Simulation summary

Ag1 Bi6 Pt1(11-20) (R-3, rhombohedral) (7.0 Å film) was studied in r2SCAN meta-GGA, where its calculated bandgap equals 0.00 eV.

The (110) surface of PbSe2 (Pa-3) (7.6 Å film) was studied in HSE12, where its calculated bandgap equals 0.00 eV.

Within GGA-PBEsol, Ti6VRh5 (Cmmm) is found to have a calculated bandgap of 0.00 eV.

Within HSE06 hybrid DFT, Nb1 Ni1 Si1 (P4/nmm, tetragonal) is found to have a calculated bandgap of 0.00 eV.

Within r2SCAN meta-GGA, a (11-20) film of YNi2Ga (about 12 Å thick (on the ordered crystal's own axes), with In for the outermost Ga) is found to have a calculated bandgap of 0.00 eV.

Within r2SCAN+D3(BJ), an atomically thin sheet of Ag1 F12 Ta2 (P-1, triclinic) (1 layer) is found to have a calculated bandgap of 0.00 eV.

Al2 As2 B1 P1(11-20) (P3m1, trigonal) (3.7 Å film) was studied in HSE06 hybrid DFT, where its calculated bandgap equals 1.24 eV.

Within HSEsol, Cu2 Mg1 Sc1(1 1 0) (Fm-3m, cubic) (6.7 Å film) is found to have a calculated bandgap of 0.00 eV.

Within HSE06 hybrid DFT, SiO2 (Ibam) is found to have a calculated bandgap of 7.65 eV. When SiO2 (phase not stated) is measured, the band gap is 9.0 eV (indirect).

Within HSE06 hybrid DFT, Cu1 Sc1 Se1 Sr1 Te2(1 1 0) (Cmcm, orthorhombic) (11.9 Å film) is found to have a calculated bandgap of 1.52 eV.

Cu5 Rh2(1 1 0) (C2/c, monoclinic) (8.3 Å film) was studied in HSEsol, where its calculated bandgap equals 0.00 eV.

The (010) surface of Mg3SeTe2 (Cc) (13.3 Å film) was studied in HSEsol, where its calculated bandgap equals 3.16 eV.

Within HSE06 hybrid DFT, Nb2 O8 Ta1 V1(0 1 0) (Imm2, orthorhombic) (6.8 Å film) (remark: not the ground state; doubtful) is found to have a calculated bandgap of 0.77 eV.

The (100) surface of Mg2LaSnGe (I4mm) (8.8 Å film) was studied in HSE06 hybrid DFT, where its calculated bandgap equals 0.00 eV.

Within HSEsol, Co1 In1 Ti2(1 0 0) (C2/m, monoclinic) (18.5 Å film) is found to have a calculated bandgap of 0.00 eV.

Au2 Ca1 Mg4(0 0 1) (P42/mnm, tetragonal) (8.9 Å film) was studied in r2SCAN+SOC, where its calculated bandgap equals 0.00 eV.